DFT results

According to r2SCAN, interstitial P in α-Ga2O3 in R-3c has a Bader charge of the P atom (defect charge +5) of 3.77 e, a Bader charge of the P atom (defect charge +3) of 2.51 e and a Bader charge of the P atom (defect charge +1) of 1.34 e.
According to r2SCAN, P on O's site in α-Al2O3 in R-3c has a Bader charge of the P atom (defect charge -1) of -2.29 e.
According to r2SCAN+rVV10, a phosphorus dopant on a nitrogen site (PN) in hexagonal BN has a Bader charge of the P atom (defect charge 0) of -0.91 e, a Bader charge of the P atom (defect charge -1) of -0.89 e and a Bader charge of the P atom (defect charge -2) of -0.97 e.
According to r2SCAN+rVV10, P on S's site in 2H-MoS2 in P63/mmc has a Bader charge of the P atom (defect charge -1) of -0.49 e.
According to r2SCAN, a phosphorus dopant on a gallium site (PGa) in zinc-blende GaAs has a Bader charge of the P atom (defect charge +2) of -0.10 e, a Bader charge of the P atom (defect charge +1) of -0.05 e and a Bader charge of the P atom (defect charge 0) of 0.00 e.
At the r2SCAN+rVV10 level, interstitial P in zinc-blende InAs in F-43m shows a Bader charge of the P atom (defect charge +1) of -0.43 e.
At the r2SCAN level, P on O's site in MgO in Fm-3m shows a Bader charge of the P atom (defect charge +5) of 2.18 e, a Bader charge of the P atom (defect charge +3) of 0.59 e, a Bader charge of the P atom (defect charge +1) of -1.18 e, a Bader charge of the P atom (defect charge 0) of -1.73 e and a Bader charge of the P atom (defect charge -1) of -2.34 e.
According to r2SCAN, a phosphorus dopant on a zinc site (PZn) in wurtzite ZnO has a Bader charge of the P atom (defect charge +3) of 3.86 e.
According to r2SCAN, a phosphorus dopant on a titanium site (PTi) in anatase TiO₂ has a Bader charge of the P atom (defect charge +1) of 3.76 e.
According to r2SCAN+rVV10, P on S's site in 2H-WS2 in P63/mmc has a Bader charge of the P atom (defect charge -1) of -0.58 e.
At the r2SCAN+rVV10 level, a phosphorus dopant on an aluminum site (PAl) in ordered In₀.₇₅Al₀.₂₅As in P4̄3m (an ordered alloy) shows a Bader charge of the P atom (defect charge +2) of -0.07 e, a Bader charge of the P atom (defect charge +1) of 0.02 e and a Bader charge of the P atom (defect charge 0) of -0.13 e.
According to r2SCAN+rVV10, a phosphorus interstitial defect (Pᵢ) in GeAsSe in Pnna has a Bader charge of the P atom (defect charge +1) of -0.25 e, a Bader charge of the P atom (defect charge 0) of -0.22 e and a Bader charge of the P atom (defect charge -1) of -0.22 e.